DFT results

formula; space group; system; functional; result; measured
tetragonal ordered Li3OCl0.5Br0.5; P4/mmm; +2.4% uniaxial deformation along [001]; GGA-PBE; ⟨ε⊥⟩ -0.615 %; -
hexagonal ordered W0.5Mo0.5SSe; P-6m2; at a pressure of 4 GPa; SevenNet-l3i5+D3(BJ) (machine-learned potential); minimum optical phonon frequency ω_min at the Γ point (imaginary modes negative) 26.04 cm⁻¹; -
monoclinic ordered Sb2S1.5Se1.5; P21/m; (001) in-plane biaxial strain of +0.5%; PBE+D3(BJ); electron effective mass m* 0.39 m_0; -
trigonal TaWMo2N4 (tantalum tungsten molybdenum nitride); P3m1; -1.5% uniaxial deformation along [0001]; GGA-PBEsol; "lattice parameter a 2.857 Å; cell length c 11.28 Å; crystallographic density Dx 12.76 g/cm3; mean nearest-neighbour distance 2.145 Å; shortest bond length from N to its first coordination sphere 2.121 Å; longest N–X distance (X = first-shell neighbor) 2.242 Å"; -
CsCl; P63/mmc; -; GGA-PBEsol; "minimum optical phonon frequency ω_min at the Γ point (imaginary modes negative) 30.12 cm⁻¹; average high-frequency dielectric constant 2.161; directionally averaged long-wavelength refractive index 1.470; signed birefringence (nε − nω) 0.047"; "CsCl (CsCl type, Pm-3m): electronic permittivity 2.6 (infrared reflectivity oscillator fit); CsCl (cubic, Pm-3m): refractive index 1.64 (single crystal, at 589 nm, 298 K)"
Li7TaO6; R3; +1.5% uniaxial strain along [1-100], other dimensions held; HSE06@PBE; computed E_gap 6.35 eV; -
hexagonal AgY3S3TeSe; P-6; -; HSE06@PBE; computed Eg^dir 2.486 eV; -
tetragonal intermetallic FeNi2; I4/mmm; -; AM05; formation energy per atom -0.05 eV/atom; -